Computed values

We ran r2SCAN+rVV10 on an isolated slab with 7 metal-atom layers built from bulk P21/c Hf<sub>0.5</sub>Zr<sub>0.5</sub>O<sub>2</sub> in the (001) orientation (Hf planes alternating with Zr planes, no capping or adsorbates) (remark: not checked against measurements; the k-mesh can miss a band edge) and found that its ionization energy of the surface with the higher vacuum level is 7.31 eV, its ionization energy of the surface with the lower vacuum level is 7.20 eV, its EA (higher-vacuum-level surface) is 3.46 eV, its electron affinity (EA) on the lower-vacuum-level side is 3.35 eV and its calculated bandgap energy (counting any surface states) is 3.85 eV.
We ran one-shot HSE06 on r2SCAN+rVV10 orbitals and geometries on a free-standing (100) film of 6 cation layers cut from polar orthorhombic (Pca21) HfO2 (polar axis c, with 1 HF taken up on each face per 25 Å² cell) (remark: this method missed its lab check; sensitive to the arrangement of H; the k-mesh can miss a band edge) and found that its E<sub>vac</sub> − E<sub>VBM</sub>(bulk) averaged over both surfaces is 8.83 eV.
We ran one-shot HSE06 on r2SCAN+rVV10 orbitals and geometries on a free-standing (100) film of 2 cation layers cut from cubic (fluorite, Fm-3m) CeO2 (bare) (remark: not checked against measurements; it may have no barrier to the lower form; only metastable; the k-mesh can miss a band edge) and found that its ionization energy of the surface with the higher vacuum level is 7.06 eV and its ionization energy of the surface with the lower vacuum level is 7.02 eV.
We ran r2SCAN+rVV10 on an unsupported GaN(100) film (NaCl structure, Fm-3m, 12 cation layers) (without adsorbed species) (remark: not checked against measurements; the k-mesh can miss a band edge) and found that its VBM depth below the mean vacuum level of the two faces is 4.82 eV, its E<sub>vac</sub> − E<sub>CBM</sub> averaged over both faces is 4.25 eV and its calculated bandgap energy (counting any surface states) is 0.58 eV.
We ran r2SCAN+rVV10 on a free-standing (01-11) film of 6 cation layers cut from hexagonal (P-3m1) La2O3 (indexed on a 3.9 × 3.9 × 6.1 Å cell, 2×1 cell, with 1 × (O replaced by 2 F) on each face per 55 Å² cell) (remark: not checked against measurements; the k-mesh can miss a band edge) and found that its VBM depth below the mean vacuum level of the two faces is 5.89 eV, its E<sub>vac</sub> − E<sub>CBM</sub> averaged over both faces is 1.63 eV and its calculated bandgap energy (counting any surface states) is 4.26 eV.
We ran HSE06 on r2SCAN+rVV10 geometries on a free-standing (101) film of 5 cation layers cut from anatase (I41/amd) TiO2 (bare) (remark: not checked against measurements; the k-mesh can miss a band edge) and found that its VBM depth below the mean vacuum level of the two faces is 8.43 eV, its E<sub>vac</sub> − E<sub>CBM</sub> averaged over both faces is 4.66 eV and its calculated bandgap energy (counting any surface states) is 3.78 eV.
When a free-standing (-111) film of 5 cation layers cut from monoclinic (P21/c) ZrO2 (with 3 NH3 taken up on each face per 44 Å² cell) is calculated with one-shot HSE06 on r2SCAN+rVV10 orbitals and geometries (remark: not checked against measurements; sensitive to the arrangement of H; the k-mesh can miss a band edge), the VBM depth below the mean vacuum level of the two faces is 5.23 eV, the E<sub>vac</sub> − E<sub>CBM</sub> averaged over both faces is 0.76 eV and the calculated bandgap energy (counting any surface states) is 4.47 eV.
We ran one-shot HSE06 on r2SCAN+rVV10 orbitals and geometries on a free-standing (001) film of 4 cation layers cut from θ (C2/m) Al2O3 (indexed on a 11.8 × 2.9 × 5.6 Å cell, bare) (remark: this method missed its lab check; it may have no barrier to the lower form; only metastable; the k-mesh can miss a band edge) and found that its E<sub>vac</sub> − E<sub>VBM</sub>(bulk) averaged over both surfaces is 8.53 eV.
We ran one-shot HSE06 on r2SCAN+rVV10 orbitals and geometries on a free-standing wurtzite (P6_3mc) ZnO(11-20) slab with 8 cation layers (without adsorbed species) (remark: not checked against measurements; the k-mesh can miss a band edge) and found that its VBM depth below the mean vacuum level of the two faces is 7.31 eV, its E<sub>vac</sub> − E<sub>CBM</sub> averaged over both faces is 4.46 eV and its calculated bandgap energy (counting any surface states) is 2.86 eV.
When a substrate-free HfO<sub>2</sub> film with a thickness of 6 cation layers, cut parallel to the (100) plane of the polar Pca21 crystal (polar axis c, 1×2 cell, bare, doped with 1 La for Hf and 1 interstitial H per 51 Å² cell, dopants in the middle layers) is calculated with one-shot HSE06 on r2SCAN+rVV10 orbitals and geometries (remark: not checked against measurements; the doped film is only metastable; the k-mesh can miss a band edge), the ionization energy of the surface with the higher vacuum level is 8.45 eV, the ionization energy of the surface with the lower vacuum level is 8.32 eV, the EA (higher-vacuum-level surface) is 2.89 eV, the electron affinity (EA) on the lower-vacuum-level side is 2.75 eV and the calculated bandgap energy (counting any surface states) is 5.56 eV.